Q: What does DFT-LDA give for a neutral Se-on-Te antisite in SnGeSeTe (space group Pm) (32-atom cell, from the pure elements) (remark: doubtful: it includes the strain energy of another functional's geometry)?
A: The defect formation enthalpy ΔHf is -0.27 eV.

Q: What does r2SCAN meta-GGA give for a neutral interstitial hydrogen atom in ZrAuZn2 (space group F-43m) (32-atom cell, from the pure elements)?
A: The defect formation enthalpy ΔHf is 0.79 eV.

Q: What does r2SCAN meta-GGA give for a neutral missing indium atom (site 2 of 2) in ZnIn2TiO6 (space group R3) (40-atom cell, from the pure elements)?
A: The defect formation enthalpy ΔHf is 8.29 eV.

Q: What does PET-MAD-S 1.6 (machine-learned potential) give for a neutral missing mercury atom (site 2 of 2) in ordered Cd0.25Hg0.75Te (space group P-4m2) (32-atom cell, from the pure elements)?
A: The defect formation enthalpy ΔHf is 1.44 eV.

Q: What does DFT (PBEsol) give for a neutral missing tungsten atom in VW4O12 (space group I4/mmm) (34-atom cell, from the pure elements) (remark: doubtful)?
A: The defect formation enthalpy ΔHf is 0.93 eV.

Task: estimate the DFT (PBEsol) result for a neutral hafnium-on-silver antisite defect in Hf5AgSn3 (space group P6_3/mcm) (36-atom cell, from the pure elements).
Answer: defect formation enthalpy ΔHf 1.02 eV

Q: What does r²SCAN+D4+SOC give for a neutral sulfur-on-mercury antisite defect in HgIn2S4 thiospinel (28-atom cell, from the pure elements)?
A: The defect formation enthalpy ΔHf is 2.01 eV.

Task: estimate the r2SCAN meta-GGA result for a neutral missing antimony atom (next to 4 In) in ordered In0.75Ga0.25P0.25Sb0.75 (space group R3m) (32-atom cell, from the pure elements).
Answer: defect formation enthalpy ΔHf 2.37 eV